Calculated properties

4H-SiC (P63mc), Co_Si defect, 4H, Si(h) site, q = +1
functional: r2SCAN
distance from Co to C (the 3 nearest C): 1.88 Å
stretching force constant between Co and C (the 3 nearest C): 8.9 eV/Å²
distance from Co to C (the 4th nearest C): 1.90 Å
stretching force constant between Co and C (the 4th nearest C): 8.6 eV/Å²